Calculated properties

r2SCAN+rVV10//rev-vdW-DF2 run on Ti(N(CH3)2)2Cl2* + Al(C2H5)2* → Ti(N(CH3)2)2Cl* + Al(C2H5)2Cl* on the Al-terminated Al3Ti(110) surface (remark: the same calculation in rev-vdW-DF2 missed its lab check; may include the slab's own magnetism) finished: activation barrier with respect to the separately adsorbed reactants = 0.60 eV
r2SCAN+rVV10//rev-vdW-DF2 run on reaction H2* + I* → HI* + H* on Si-terminated hexagonal MoSi2(10-11) (remark: the same calculation in rev-vdW-DF2 missed its lab check; the surface itself rearranges; DFT didn't follow the whole path) finished: activation barrier with respect to the separately adsorbed reactants = 1.27 eV
RPBE//rev-vdW-DF2 run on reaction Ru(acac)3* + H* → Ru(acac)2* + Hacac* on Ru(10-15), Hacac: acetylacetone (enol), acac: acetylacetonate (remark: a lower path, on which other bonds change too, may exist; the barrier may be far too high, as the path may not begin at the reactant's lowest pose; only an estimate, as no saddle converged) finished: activation barrier with respect to the separately adsorbed reactants = 2.12 eV
rev-vdW-DF2 run on the reaction CHCHCHCHC* + O* → CHCCHCHC* + OH* on Ni(111) (remark: this method missed its lab check; a much lower path may exist) finished: activation barrier with respect to the separately adsorbed reactants = 1.47 eV